Calculated properties

| crystal | space group | system | method | heat of solution of B on N's site [eV] | heat of solution of B on N's site at saturation [eV] | change of volume by one atom of B on N's site [Å³] |
|---|---|---|---|---|---|---|
| Hf11N12 | P-1 | dilute B solute | r2SCAN | 0.34 | 1.33 | 5.1 |